{"compound": "ordered Hg0.25Cd0.75S0.875Se0.125", "space_group": "P3m1", "method": "DFT (LDA)", "remark": "doubtful: it includes the strain energy of another functional's geometry", "formation energy [eV/atom]": -0.5}
{"compound": "Al4Cu2Ru", "space_group": "Cmmm", "method": "MACE-MPA-0 (machine-learned potential)", "formation energy [eV/atom]": -0.4}
{"compound": "Ni9Fe2Cr", "space_group": "P4/mmm", "method": "MACE-MPA-0 (machine-learned potential)", "formation energy [eV/atom]": -0.1}
{"compound": "InFeHf2", "space_group": "P4/mmm", "method": "SCAN", "remark": "doubtful: it includes the strain energy of another functional's geometry", "formation energy [eV/atom]": -0.2}